Simulation summary

At the r²SCAN with the coupling to phonons level, N₅Sc₄Zr in No. 87 shows a r2SCAN Sommerfeld coefficient of 4.18 mJ/(mol K²). At the r²SCAN with the coupling to phonons level, Ge₄La₃Ni₄ in No. 71 shows a r2SCAN Sommerfeld coefficient of 30.64 mJ/(mol K²). At the r²SCAN with the coupling to phonons level, N₆Sc₅Ti in No. 12 shows a r2SCAN Sommerfeld coefficient of 5.06 mJ/(mol K²). At the r²SCAN with the coupling to phonons level, As₄S₃Y₈ in No. 12 shows a r2SCAN Sommerfeld coefficient of 23.97 mJ/(mol K²). At the r²SCAN with the coupling to phonons level, Ti4BN2 in Cmcm shows a r2SCAN Sommerfeld coefficient of 7.31 mJ/(mol K²). At the r²SCAN with the coupling to phonons level, C₃Mo₂Zr₂ in No. 12 shows a r2SCAN Sommerfeld coefficient of 10.26 mJ/(mol K²). According to r²SCAN with the coupling to phonons, AsTe₃Y₄ in No. 65 has a r2SCAN Sommerfeld coefficient of 10.78 mJ/(mol K²). At the r²SCAN with the coupling to phonons level, LaNiCuGe2 in P4/nmm shows a r2SCAN Sommerfeld coefficient of 6.22 mJ/(mol K²).